a search for hops corrected in HSE06 (with a learned potential, which alone relaxed some or all structures) predicts that Li₄Mg₂Mn₂Sc₃AlO₁₂ (space group C2, No. 5) (ion: Li, by: vacancy, directions: 1) has an Em(V_Li) along the lowest-barrier path (HSE06) of 0.71 eV. a search for hops corrected in HSE06 (with a learned potential, which alone relaxed some or all structures) predicts that Li4CoFe3O8 (space group Pmma) (ion: Li, by: vacancy, directions: 1) has an Em(V_Li) along the lowest-barrier path (HSE06) of 0.13 eV.